Computed values

r²SCAN run on C (carbon) (Fd-3m), in compression along [100], other stresses relaxed finished: C–C distance for the most elongated neighbor pair under 10% compressive strain = 1.509 Å, C–C distance for the most elongated neighbor pair under 12% compressive strain = 1.505 Å, C–C distance for the most elongated neighbor pair under 14% compressive strain = 1.502 Å, C–C distance for the most elongated neighbor pair under 16% compressive strain = 1.500 Å, C–C distance for the most elongated neighbor pair under 18% compressive strain = 1.500 Å, C–C distance for the most elongated neighbor pair under 20% compressive strain = 1.502 Å